Computed values

We ran r2SCAN+rVV10 on the band of the Si-O stretch of OH bonded to Hf and Si (mixed with the torsion of OH bonded to Si; 2 modes per cell) at the reacting site before the step Hf-O-H* + TiCl4 → Hf-O-TiCl3* + HCl (earlier: HfCl4 binds at O-H and loses Cl as HCl, then H2O replaces the grafted group's Cl with OH, releasing HCl (three times)) on α-cristobalite SiO2(101) with 4.9 single silanols per nm² (1.6 nm² cell) (remark: such values missed their lab check in r2SCAN+rVV10) and found that its intensity-weighted band centre (harmonic) is 843 cm⁻¹ and its harmonic vibrational frequency upon H-to-D isotopic substitution is 761 cm⁻¹.